RuNbK2O6 (space group No. 225); DFT-PBEsol; DOS near EF (about ±0.4 eV): 0.484 states/eV per atom